Calculated properties

Compound	System	Method	Remark	Result
gaseous NbCl4	name: niobium tetrachloride	binary-encounter-Bethe (BEB) theory on G0W0 levels//ωB97X-D3(BJ)	not checked against measurements	total electron-impact ionization cross section at 70 eV 18.0 Å²; total electron-impact ionization cross section at 100 eV 17.3 Å²; total electron-impact ionization cross section at 200 eV 13.4 Å²; total electron-impact ionization cross section at 500 eV 7.68 Å²; total electron-impact ionization cross section at 1000 eV 4.61 Å²
Mo(CO)₆/wz-ZnO(101̄0) (clean)	molecular adsorbate, areal density 0.75 nm⁻²	r2SCAN+rVV10	-	shortest bond from adsorbate Mo to surface Zn 2.85 Å; shortest bond from adsorbate O to surface Zn 2.05 Å; shortest bond from adsorbate C to surface O 1.37 Å; largest-magnitude change in Mo-C bond length on adsorption (signed) 0.196 Å; largest-magnitude change in C-O bond length on adsorption (signed) 0.100 Å
MoF5 adsorbed on Si-terminated Mo3Si(110) precovered with 3.0 N(CH3)2 per nm²	1.35 nm² cell	r2SCAN+rVV10//rev-vdW-DF2	the same calculation in rev-vdW-DF2 missed its lab check on clean surfaces; the layer rearranges into a higher form than its reference, and a lower one may exist	E_ads (negative if bound) -2.92 eV
a-Ga-Zn-O (cation ratio Ga:Zn = 1:2)	O atom (bonded to 1 Ga and 2 Zn; 3.08 Å from the defect) at interstitial H (charge -1; as a hydroxyl; nearest metals Ga at 2.5 Å, Zn at 2.6 Å, Ga at 2.7 Å, Zn at 2.7 Å and Zn at 2.7 Å)	r2SCAN meta-GGA	such values missed their lab check; a learned potential made the glass; metals trap two of the electrons, and in HSE06 such forms are almost never as stable as charge +1	¹⁷O quadrupole coupling C_Q (eQV_zz/h) 2.61 MHz; quadrupolar asymmetry parameter η_Q 0.43